At the DFT-r2SCAN level, B6O3N4 (P31m) shows a magnetic moment of 0.00 μB/atom.
At the DFT-r2SCAN level, strontium monouranate (Pbcm) shows a calculated least direct gap of 2.34 eV.
According to DFT-r2SCAN, a neutral Si monovacancy in beta-lutetium disilicate (Si-rich) has a formation energy of 14.10 eV.
According to DFT-PBEsol, Sr3GeO5 (Pa-3) has a volume of 15.1 Å³/atom.
At the DFT-HSE06 level, GaTiO3F (P42/m) shows a calculated band gap of 3.93 eV.
At the rev-vdW-DF2 level, Bi2TeS2 (P321) shows a calculated band gap of 0.77 eV.
According to DFT-r2SCAN, LaScGe (P-62m) has a volume of 25.9 Å³/atom.
According to DFT-HSE06, LuYO2(O2) (P21/m) has a calculated least direct gap of 5.89 eV.
According to r2SCAN+rVV10, the (111) surface of silver antimony ditelluride (P4/mmm) (remark: perhaps lowered by a distortion) has a surface energy of 0.40 J/m2.
According to HSE06+D3, In3O2(OH)4F (P21) has a magnetic moment of 0.00 μB/atom.
According to DFT-r2SCAN, Mn4FeGeB2 (I4/mcm) has a volume of 10.7 Å³/atom.
According to HSEsol, Sr8CuIn14SbSe16S16 (Pm) has a magnetic moment of 0.00 μB/atom.
At the r2SCAN+rVV10 level, La2Th (I4/mmm) shows a magnetic moment of 0.00 μB/atom.
According to DFT-r2SCAN, Ni2GaSb2 (P-3m1) has a volume of 20.4 Å³/atom.
At the DFT-r2SCAN level, trisodium vanadate (I-42m) shows a calculated least direct gap of 4.51 eV.
According to DFT-r2SCAN, Gd8MnGa7O24 (P21/c) has a bulk modulus of 192 GPa.